{"formula": "triclinic Ge₄SeS₃", "sg": "No. 2", "case": "substitutional Hf impurity at the Ge site, atomically ordered alloy, substitution at the 2i Wyckoff site, 3 neighbouring S atoms, average site–S distance 2.44 Å", "xc": "DD-RSH-CAM", "remark": "a less sure level", "zero phonon line (hole capture at charge +1) [eV]": 0.85, "relaxation energy (hole capture at charge +1) [eV]": 0.19, "mean phonon energy (hole capture at charge +1) [meV]": 28, "lower bound on the Huang Rhys factor (hole capture at charge +1)": 7.0, "classical barrier to nonradiative capture (hole capture at charge +1) [eV]": 0.57, "emission peak if radiative (hole capture at charge +1) [eV]": 0.66}
{"formula": "cubic La2O3", "sg": "Ia-3", "case": "interstitial Ru", "xc": "DFT-HSE06", "remark": "a lower state may be missing; this method missed its lab check on levels", "zero phonon line (electron capture at charge +3) [eV]": 3.13, "relaxation energy (electron capture at charge +3) [eV]": 0.97, "mean phonon energy (electron capture at charge +3) [meV]": 52, "lower bound on the Huang Rhys factor (electron capture at charge +3)": 18.7, "classical barrier to nonradiative capture (electron capture at charge +3) [eV]": 1.20, "emission peak if radiative (electron capture at charge +3) [eV]": 2.16}
{"formula": "anosovite-type Ta₃N₅", "case": "substitutional Ir impurity at the Ta site, occupying 8f with 6 N neighbours at an average 2.09 Å", "xc": "r2SCAN with HSE06 band edges", "remark": "a charge may not be stable", "zero phonon line (electron capture at charge 0) [eV]": 1.26, "relaxation energy (electron capture at charge 0) [eV]": 0.55, "mean phonon energy (electron capture at charge 0) [meV]": 67, "lower bound on the Huang Rhys factor (electron capture at charge 0)": 8.2, "classical barrier to nonradiative capture (electron capture at charge 0) [eV]": 0.23, "emission width at 300 K (electron capture at charge 0) [eV]": 0.49}
{"formula": "cubic InAl₃As₄", "sg": "No. 215", "case": "substitutional Si impurity at the As site, ordered alloy", "xc": "DFT-HSE06", "remark": "not converged with the cell's size; not checked against measurements", "zero phonon line (electron capture at charge 0) [eV]": 1.84, "relaxation energy (electron capture at charge 0) [eV]": 0.30, "mean phonon energy (electron capture at charge 0) [meV]": 32, "lower bound on the Huang Rhys factor (electron capture at charge 0)": 9.3, "classical barrier to nonradiative capture (electron capture at charge 0) [eV]": 2.01, "emission peak if radiative (electron capture at charge 0) [eV]": 1.54}
{"formula": "rhombohedral Bi2Se3", "sg": "R-3m", "case": "Pd on Bi's site", "xc": "DFT-HSE06", "remark": "a charge may not be stable; this method missed its lab check on levels", "zero phonon line (electron capture at charge 0) [eV]": 0.46, "relaxation energy (electron capture at charge 0) [eV]": 0.47, "mean phonon energy (electron capture at charge 0) [meV]": 12, "lower bound on the Huang Rhys factor (electron capture at charge 0)": 40.2, "classical barrier to nonradiative capture (electron capture at charge 0) [eV]": 0.00}
{"formula": "CuAu-ordered GaAlAs2", "sg": "P-4m2", "case": "Ir on Ga's site, an ordered alloy", "xc": "DFT-HSE06", "zero phonon line (hole capture at charge -1) [eV]": 1.00, "relaxation energy (hole capture at charge -1) [eV]": 0.15, "mean phonon energy (hole capture at charge -1) [meV]": 31, "lower bound on the Huang Rhys factor (hole capture at charge -1)": 4.9, "classical barrier to nonradiative capture (hole capture at charge -1) [eV]": 1.20, "emission peak if radiative (hole capture at charge -1) [eV]": 0.85}